According to r2SCAN, Y3TiO6 (P-62m) (+1% biaxial strain in the (0001) plane) has a near-Fermi-level density of states (DOS, window half-width ≈ 0.2 eV) of 0.391 states/eV per atom, a spin polarisation near the Fermi level of 78.79 %, a highest spin magnetic moment among all atomic sites of 0.663 μ_B, an E<sub>strained</sub> − E<sub>unstrained</sub> of 1.350 meV per atom and a mean in-plane stress σ<sub>∥</sub> (positive = tensile) of 1.600 GPa.

According to PBE, Fe3C2 (I4/mmm) (+1% biaxial strain in the (001) plane) has a near-Fermi-level density of states (DOS, window half-width ≈ 0.2 eV) of 0.979 states/eV per atom, a spin polarisation near the Fermi level of -44.28 %, a highest spin magnetic moment among all atomic sites of 2.105 μ_B and a mean in-plane stress σ<sub>∥</sub> (positive = tensile) of 4.515 GPa.

At the LDA level, AlTiGeN (P-6m2, no. 187) (at p = 1.5 GPa) (remark: doubtful) shows a near-Fermi-level density of states (DOS, window half-width ≈ 0.2 eV) of 0.307 states/eV per atom.

At the PBE level, ScNaInHg (P4/nmm, no. 129) shows a near-Fermi-level density of states (DOS, window half-width ≈ 0.2 eV) of 0.563 states/eV per atom.

According to PBEsol, Sn<sub>2</sub>GeSi (P3m1, no. 156) has a near-Fermi-level density of states (DOS, window half-width ≈ 0.2 eV) of 0.256 states/eV per atom.

According to LDA, AuAg<sub>2</sub>Sb<sub>3</sub> (Amm2, no. 38) has a near-Fermi-level density of states (DOS, window half-width ≈ 0.2 eV) of 0.442 states/eV per atom.

At the LDA level, TiTaC<sub>2</sub> (P4/mmm, no. 123) shows a near-Fermi-level density of states (DOS, window half-width ≈ 0.2 eV) of 0.291 states/eV per atom and an average electron speed at the Fermi level of 6.903 10⁵ m/s.

At the TPSS level, CaAl<sub>2</sub>Ge<sub>2</sub> (P-3m1, no. 164) (lattice parameters set to CaAl<sub>2</sub>Si<sub>2</sub> values) shows a near-Fermi-level density of states (DOS, window half-width ≈ 0.2 eV) of 0.114 states/eV per atom.

At the r2SCAN level, ZrPt2NiSi4 (Pm) (-2.4% uniaxial strain along [001]) shows a near-Fermi-level density of states (DOS, window half-width ≈ 0.2 eV) of 0.484 states/eV per atom.

At the LAK level, PtGe (P2<sub>1</sub>3, no. 198) shows a near-Fermi-level density of states (DOS, window half-width ≈ 0.2 eV) of 0.300 states/eV per atom.

At the LDA level, 4H-Au (P6<sub>3</sub>/mmc, no. 194) shows a near-Fermi-level density of states (DOS, window half-width ≈ 0.2 eV) of 0.249 states/eV per atom.

According to PBE, MgCuBi (F-43m) (on the lattice of MgNiBi) has a near-Fermi-level density of states (DOS, window half-width ≈ 0.2 eV) of 0.177 states/eV per atom and an average electron speed at the Fermi level of 8.342 10⁵ m/s.

At the revPBE level, CoNiPBr (P3m1, no. 156) (remark: doubtful) shows a near-Fermi-level density of states (DOS, window half-width ≈ 0.2 eV) of 0.573 states/eV per atom and a spin polarisation near the Fermi level of -30.36 %.

According to LDA, hcp Ag (P6<sub>3</sub>/mmc, no. 194) (+1.5% equibiaxial strain in (0001)) has a near-Fermi-level density of states (DOS, window half-width ≈ 0.2 eV) of 0.297 states/eV per atom and an average electron speed at the Fermi level of 13.04 10⁵ m/s.

At the PBE level, SmPtSi3 (I4mm) (-1.5% biaxial strain in the (001) plane) shows a near-Fermi-level density of states (DOS, window half-width ≈ 0.2 eV) of 1.719 states/eV per atom, a spin polarisation near the Fermi level of 84.31 %, a highest spin magnetic moment among all atomic sites of 5.389 μ_B, an E<sub>strained</sub> − E<sub>unstrained</sub> of 4.203 meV per atom and a mean in-plane stress σ<sub>∥</sub> (positive = tensile) of -2.528 GPa.

According to WC, NiB (P63/mmc) (+3% biaxial strain in the (0001) plane, other dimensions held) has a near-Fermi-level density of states (DOS, window half-width ≈ 0.2 eV) of 0.579 states/eV per atom and an average electron speed at the Fermi level of 3.688 10⁵ m/s.

At the PBEsol level, MnFePt<sub>2</sub>Ni<sub>4</sub> (C2/m, no. 12) shows a near-Fermi-level density of states (DOS, window half-width ≈ 0.2 eV) of 0.735 states/eV per atom, a spin polarisation near the Fermi level of -38.85 % and a highest spin magnetic moment among all atomic sites of 3.397 μ_B.

According to PW91, MnRuO<sub>3</sub> (R3c, no. 161) has a near-Fermi-level density of states (DOS, window half-width ≈ 0.2 eV) of 0.408 states/eV per atom, a spin polarisation near the Fermi level of 92.24 % and a highest spin magnetic moment among all atomic sites of 3.261 μ_B.

At the PW91 level, MoSiC<sub>2</sub> (P6<sub>3</sub>mc, no. 186) (at p = 5 GPa) shows a near-Fermi-level density of states (DOS, window half-width ≈ 0.2 eV) of 0.431 states/eV per atom.

At the PBEsol level, CoNi3GeSi3 (Pm) shows a near-Fermi-level density of states (DOS, window half-width ≈ 0.2 eV) of 0.277 states/eV per atom, a modulus of rigidity (Hill average) of 80.04 GPa and an E<sub>Hill</sub> of 209.9 GPa.

According to vdW-DF-cx, NbSnTe<sub>4</sub> (P3m1, no. 156) has a near-Fermi-level density of states (DOS, window half-width ≈ 0.2 eV) of 0.855 states/eV per atom.

According to PBEsol, Ca<sub>2</sub>NbSnO<sub>6</sub> (P4/mmm, no. 123) has a near-Fermi-level density of states (DOS, window half-width ≈ 0.2 eV) of 0.318 states/eV per atom.

At the PBEsol level, HfZrW<sub>2</sub>Cr<sub>2</sub> (Imm2, no. 44) (+1.6% uniaxial deformation along [010], cell otherwise fixed) shows a near-Fermi-level density of states (DOS, window half-width ≈ 0.2 eV) of 0.540 states/eV per atom, an E<sub>strained</sub> − E<sub>unstrained</sub> of 4.417 meV per atom and a uniaxial stress (tension positive) of 5.521 GPa.

According to PBEsol, AuCuIn<sub>2</sub>Sn<sub>4</sub> (P-3m1, no. 164) (-0.8% equibiaxial strain in (10-10)) has a near-Fermi-level density of states (DOS, window half-width ≈ 0.2 eV) of 0.364 states/eV per atom, an E<sub>strained</sub> − E<sub>unstrained</sub> of 0.590 meV per atom and a mean in-plane stress σ<sub>∥</sub> (positive = tensile) of -0.529 GPa.